Formula, Case, Functional, Remark, Principal ²⁹Si hyperfine value (smallest in size) [MHz], Principal ²⁹Si hyperfine value (middle in size) [MHz], Principal ²⁹Si hyperfine value (largest in size) [MHz]
silicon, "Ag on a lattice site, charge -1, spin 1, about C3v symmetry, nucleus: Si with 4 Si at 2.36 Å, 7.69 Å from the atom with the most spin, mean of 6 alike", HSE, the ground state is unsure; the isotropic part lacks core polarization, -3.44, -3.56, -6.33